Simulation summary

trigonal ordered Cd0.5Zn0.5Te in P3m1, Ag_{Zn} center, 1 in 9 by DFT-r2SCAN -> substitution energy 1.3 eV
RbLi2SbBr6 in R-3, Pb substituting for Sb, 1 in 4 by MACE-MPA-0 (machine-learned potential) -> substitution energy -0.4 eV
orthorhombic Pd5PtGeSi2 in Amm2, Cd_{Pd} center (site 3 of 3), 1 in 20 by PET-OMat-S (machine-learned potential) -> substitution energy 1.0 eV
rhombohedral AlGaIn2As4 in R3m, Ge_{Al} center, 1 in 4 by DFT (LDA) (remark: doubtful: it includes the strain energy of another functional's geometry) -> substitution energy 1.4 eV
triclinic ordered InAs0.5Sb0.5 in P1, Sn_{Sb} center (site 1 of 2), 1 in 8 by DFT-PBEsol -> substitution energy 0.8 eV
alpha-Li2O, Hf_{Li} center, 1 in 32 by DFT-r2SCAN (remark: doubtful: it includes the strain energy of another functional's geometry) -> substitution energy 6.8 eV
hexagonal ordered CaMg0.5Zn1.5 in P63/mmc, Cd_{Mg} center, 1 in 6 by DFT-HSE06 -> substitution energy -0.4 eV
monoclinic Mo3VGe5Si3 in Pm, Al_{Ge} center (site 1 of 5), 1 in 10 by DFT-r2SCAN -> substitution energy 0.1 eV
Sc3ZnO in P63/m, N substituting for O, 1 in 6 by DFT-HSE06 (remark: doubtful) -> substitution energy 1.9 eV
tetragonal Al3Ru4Ti in I4/mmm, Pt_{Ru} center, 1 in 16 by SevenNet-l3i5 (machine-learned potential) -> substitution energy -1.0 eV
cubic CuF3 in Im-3, Cd_{Cu} center, 1 in 8 by DFT-PBEsol -> substitution energy -0.9 eV
monoclinic Mo2Ta2SSe7 in Pm, Te_{Se} center (site 4 of 7), 1 in 14 by PET-MAD-S 1.6 (machine-learned potential) (remark: doubtful: it includes the strain energy of another functional's geometry) -> substitution energy 0.8 eV
rhombohedral Be2SrK2F8 in R-3m, Al_{Be} center, 1 in 8 by r2SCAN+rVV10 -> substitution energy 3.6 eV
trigonal Zn3AuRhIrZr3 in P3, Li_{Zn} center, 1 in 9 by DFT-PBEsol -> substitution energy 0.5 eV
trigonal ordered In0.75Al0.25N in P3m1, Pb_{In} center (site 1 of 6), 1 in 18 by PET-OMat-S (machine-learned potential) -> substitution energy 1.8 eV
CoCl3 in C2/m, Ir substituting for Co, 1 in 8 by DFT-PBEsol (remark: doubtful: it includes the strain energy of another functional's geometry) -> substitution energy 0.6 eV